Computed values

r2SCAN run on amorphous oxide of In and Zn in the atomic ratio 1:2, O atom (bonded to 1 In and 3 Zn; 3.16 Å from the defect) at an O vacancy holding two H (charge +2; as one H on metal and a hydroxyl; the missing O was bonded to 2 In and 2 Zn; nearest metals Zn at 1.9 Å, In at 2.4 Å, Zn at 2.7 Å, In at 2.7 Å and Zn at 3.1 Å) (remark: such values missed their lab check; a learned potential made the glass) finished: ¹⁷O quadrupole coupling C_Q (eQV_zz/h) = -2.47 MHz, EFG tensor asymmetry = 0.65
HSE06 on r²SCAN geometries run on a-In–Ga–Zn–O with cation ratio In:Ga:Zn = 2:3:1, O atom (bonded to 1 In, 2 Ga and 1 Zn; 2.72 Å from the defect) at interstitial H (charge -1; as H on metal; nearest metals In at 1.9 Å, In at 2.0 Å, Ga at 3.0 Å, Ga at 3.2 Å and In at 3.4 Å) (remark: such values missed their lab check; a learned potential made the glass; the structure isn't a minimum in HSE06; usually not the lowest form at this charge; the sign means little, as η is near 1) finished: ¹⁷O quadrupole coupling C_Q (eQV_zz/h) = -2.88 MHz
HSE06 on r²SCAN geometries run on a-In–Ga–Zn–O with cation ratio In:Ga:Zn = 1:4:1, O atom (bonded to 1 In and 2 Ga at 1.85 to 2.12 Å), pristine, quenched model 3 (remark: such values missed their lab check; a learned potential made the glass) finished: ¹⁷O quadrupole coupling C_Q (eQV_zz/h) = 5.89 MHz
HSE06 on r²SCAN geometries run on a-In–Ga–Zn–O with cation ratio In:Ga:Zn = 2:1:3, O atom (bonded to 1 In and 3 Zn; 3.04 Å from the defect) at interstitial H (charge +1; as a hydroxyl; nearest metals In at 2.7 Å, In at 2.8 Å, Zn at 2.8 Å, Zn at 2.8 Å and Ga at 3.1 Å) (remark: such values missed their lab check; a learned potential made the glass; includes a lasting rearrangement of the glass) finished: ¹⁷O quadrupole coupling C_Q (eQV_zz/h) = 3.33 MHz
r2SCAN run on amorphous oxide of Ga and Zn in the atomic ratio 5:1, O atom (bonded to 2 Ga and 1 Zn; 3.58 Å from the defect) at an O vacancy (charge +2; the missing O was bonded to 3 Ga; nearest metals Ga at 2.2 Å, Ga at 2.4 Å, Ga at 2.5 Å, Ga at 2.5 Å and Ga at 2.8 Å) (remark: such values missed their lab check; a learned potential made the glass; includes a lasting rearrangement of the glass) finished: ¹⁷O quadrupole coupling C_Q (eQV_zz/h) = -4.41 MHz, EFG tensor asymmetry = 0.53
HSE06 on r²SCAN geometries run on amorphous oxide of Ga and Zn in the atomic ratio 1:5, O atom (bonded to 1 Ga and 3 Zn; 3.79 Å from the defect) at an O vacancy holding one H (charge +1; as H on metal; the missing O was bonded to 1 Ga and 3 Zn; nearest metals Ga at 1.8 Å, Zn at 2.1 Å, Zn at 2.6 Å, Zn at 2.8 Å and Ga at 3.2 Å) (remark: such values missed their lab check; a learned potential made the glass) finished: ¹⁷O quadrupole coupling C_Q (eQV_zz/h) = -3.18 MHz
LAK on r²SCAN geometries run on amorphous oxide of In and Zn in the atomic ratio 1:5, O atom (bonded to 3 In and 1 Zn; 3.58 Å from the defect) at interstitial H (charge -1; as H on metal; nearest metals In at 1.8 Å, Zn at 2.7 Å, In at 2.8 Å, Zn at 2.9 Å and Zn at 2.9 Å) (remark: such values missed their lab check; a learned potential made the glass; usually not the lowest form at this charge; includes a lasting rearrangement of the glass) finished: ¹⁷O quadrupole coupling C_Q (eQV_zz/h) = 2.51 MHz
HSE06 on r²SCAN geometries run on a-InGaZnO4, O atom (bonded to 1 In, 1 Ga and 1 Zn; to 1 In, 1 Ga and 2 Zn without the defect; 3.57 Å from the defect) at an O vacancy holding two H (charge 0; as one H on metal and a hydroxyl; the missing O was bonded to 3 In; nearest metals In at 2.0 Å, In at 2.2 Å, In at 2.3 Å, Zn at 3.0 Å and In at 3.2 Å) (remark: such values missed their lab check; a learned potential made the glass; includes a lasting rearrangement of the glass) finished: ¹⁷O quadrupole coupling C_Q (eQV_zz/h) = 5.81 MHz